Computed values

Crystal & System & Theory & Remark & Result \\
\hline
formation of AlH* and N(CH3)3* from AlH(N(CH3)3)* on the (0001)-oriented Co surface & - & rev-vdW-DF2 & this method puts whole depositions too far uphill & surface reaction energy ΔE, each adsorbate in its own cell 0.31 eV \\
*Si(CH3)(OC(CH3)(CHC(CH3)(O))) → *SiOC(CH3)(CHC(CH3)(O)) + *CH3 step on copper (111) & - & optB88-vdW//rev-vdW-DF2 & not checked against measurements & surface reaction energy ΔE, each adsorbate in its own cell 1.19 eV \\
the reaction cyclo[CH2CH2CH2CHCHCH]* → chd* + H* on Ru(0001) & chd: 1,3-cyclohexadiene & rev-vdW-DF2 & not checked against measurements & surface reaction energy ΔE, each adsorbate in its own cell -0.26 eV \\
amorphous Al2O3 with 7.2 OH per nm² & reaction [C2H5O]* + Ru(tmm)(CO)3 → [C2H5O]Ru(tmm)(CO)2* + CO (Ru(tmm)(CO)3 = tricarbonyl(trimethylenemethane)ruthenium) at a full inhibitor layer of ethanol (bound by EtOH + OH* → C2H5O* + H2O; 5.4 per nm²), less one molecule per cell,, 1.11 nm² cell & HSE06-D3(BJ)//r2SCAN+rVV10 & not checked against measurements; one patch of a glass that a learned potential made; the separated products may be too high; the slab has a lower form & E(separated products) − E(separated reactants) 1.21 eV \\
bare (110) face of tungsten & reaction [S]* + TaCl5 → Cl* + [S]TaCl4* at a full inhibitor layer of butanethiol (bound by BuSH → C4H9* + S* + ½ H2; 2.7 per nm²), slab cell with a surface area of 1.48 nm² & rev-vdW-DF2//r2SCAN+rVV10 & not checked against measurements; the separated products may be too high & E(separated products) − E(separated reactants) 3.21 eV \\
the reaction N(CH3)2* → CH3NCH2* + H* on Al/Ni-terminated NiAl(110) & - & optB88-vdW//rev-vdW-DF2 & not checked against measurements & surface reaction energy ΔE, each adsorbate in its own cell 0.27 eV \\
amorphous SiO2 with 4.1 OH per nm² & reaction Mo(cht)(CO)3 → Mo(cht)(CO)2* + CO (Mo(cht)(CO)3 = tricarbonyl(cycloheptatriene)molybdenum), 1.45 nm² cell & ωB97M-V//r2SCAN+rVV10 & not checked against measurements; one patch of a glass that a learned potential made; the slab has a lower form & reaction energy with the products still adsorbed, referenced to the separated reactants 0.17 eV; E(separated products) − E(separated reactants) 0.31 eV; by-product desorption energy 0.14 eV \\
dimer-reconstructed Si(100)-(2×1) surface with each dimer atom capped by one F & etch step (*Si)SiF3 → *SiF + SiF2(g) (SiF2 leaving; once the site has reacted with 2 F2; Ge in place of one of the site's Si neighbours), A = 1.18 nm² per surface cell & rev-vdW-DF2//r2SCAN+rVV10 & not checked against measurements & ΔE_rxn (to adsorbed products) 1.89 eV \\
the reaction SiH2Cl2* → SiHCl2* + H* on Ni-terminated δ-Ni2Si(100) (axes b < a < c) & - & optB88-vdW//rev-vdW-DF2 & not checked against measurements & surface reaction energy ΔE, each adsorbate in its own cell -0.08 eV \\
bare (110) face of molybdenum & reaction MoOCl4 → MoCl4* + O* at a full inhibitor layer of aniline (bound by aniline → C6H6N* + ½ H2; 2.6 per nm²), slab cell with a surface area of 1.54 nm² & optB88-vdW//r2SCAN+rVV10 & not checked against measurements & reaction energy with the products still adsorbed, referenced to the separated reactants -2.06 eV \\
AlN(0001) surface terminated by NH2 on three quarters of the top Al and by NH3 on the remaining quarter & reaction N-H* + Ru(EtCp)2 → N-Ru(EtCp)* + EtCpH (Ru(EtCp)2 = bis(ethylcyclopentadienyl)ruthenium), slab cell with a surface area of 1.00 nm² & r2SCAN+rVV10 & not checked against measurements; the gaseous product is hardly bound there; the polar slab has an unscreened field & reaction energy with the products still adsorbed, referenced to the separated reactants 2.65 eV \\
the reaction Ni(CH2CHCH)(Cp)* → Ni(Cp)* + CH2CHCH* on Ni/Si-terminated NiSi(111) & - & optB88-vdW//rev-vdW-DF2 & this method puts whole depositions too far uphill & surface reaction energy ΔE, each adsorbate in its own cell -0.64 eV \\
pristine TiN(100) & reaction EtSH → SEt* + H* (by S-H scission, with the H going to the surface's N; EtSH = ethanethiol), slab cell with a surface area of 1.16 nm² & r2SCAN+rVV10 & not checked against measurements & reaction energy with the products still adsorbed, referenced to the separated reactants -0.89 eV \\
reaction Ti(N(CH3)2)(Cp)* → Ti(Cp)* + N(CH3)2* on Si-terminated TiSi(210) (axes b < c < a) & - & rev-vdW-DF2 & this method puts whole depositions too far uphill & surface reaction energy ΔE, each adsorbate in its own cell 0.77 eV \\
the reaction CH3* → CH2* + H* on Si-terminated PtSi(011) (axes b < a < c) & - & optB88-vdW//rev-vdW-DF2 & not checked against measurements & surface reaction energy ΔE, each adsorbate in its own cell 0.90 eV \\
amorphous SiC:H dielectric whose H atomic fraction is 42% (represented by Si40C44H60) & reaction Si-H + NH3 → Si-NH2 + H2 of one molecule with one Si-H bond, one typical site, r(Si–H) = 1.49 Å, CN of attacked Si = 2 H + 2 C, CN of leaving H = 1 Si & r2SCAN+rVV10 & this method missed its lab check on reaction energies; the glass is a bond-switching model & ΔEr (free gas + empty glass → reacted glass + free gaseous byproduct, < 0 if favorable) -0.04 eV \\